Simulation summary

According to optPBE-vdW, Hg at the Ag position (HgAg) in Ag2GeSTe2 in Cm (1 out of 12) has a calculated E_gap (HOMO-LUMO) of 0.000 eV.

At the HSE06 hybrid DFT level, Zn substituting for Pd in L12 Pd3Sn in Pm-3m (1 in 24) shows a calculated E_gap (HOMO-LUMO) of 0.000 eV.